Q: What does r2SCAN+rVV10 give for NaSiO(OH)3 (P-31c)?
A: The energy of formation is -1.90 eV per atom.

Q: What does PBEsol give for hexagonal pentatitanium trisilicide?
A: The energy of formation is -0.83 eV per atom.
When Ti5Si3 (P63/mcm) is measured, the formation enthalpy is -579 kJ/mol (hexagonal).

Task: estimate the r2SCAN result for CaAuSb (P63/mmc).
Answer: energy of formation -0.92 eV per atom

Q: What does r2SCAN give for Sc₂Nb₃Si₄ (P4₁2₁2)?
A: The energy of formation is -0.87 eV per atom.

Task: estimate the r2SCAN result for NiGa₂ (I4/mmm).
Answer: energy of formation -0.35 eV per atom

Task: estimate the r2SCANh result for tetragonal barium tungsten oxide.
Answer: energy of formation -2.86 eV per atom
As measured, it has a formation enthalpy of -407.7 kcal/mol (298 K).

Task: estimate the r2SCAN result for Mo₂₅As₁₉ (Cm).
Answer: energy of formation -0.25 eV per atom

Q: What does r2SCAN give for Cu₂AlO₄ (Fd-3m)?
A: The energy of formation is -1.52 eV per atom.

Q: What does r2SCAN give for CsTa₁₄W₂Si₁₆N₄₀ (Amm2)?
A: The energy of formation is -1.23 eV per atom.

Task: estimate the r2SCAN result for Ba₄Bi₆O₁₉ (I23).
Answer: energy of formation -1.61 eV per atom

Task: estimate the r2SCAN+U result for Lu₂Ni₂O₇ (Imma).
Answer: energy of formation -2.16 eV per atom

Task: estimate the HSEsol result for Ag₁₆ZnIn₁₅Se₁₆S₁₅At (P1).
Answer: energy of formation -0.53 eV per atom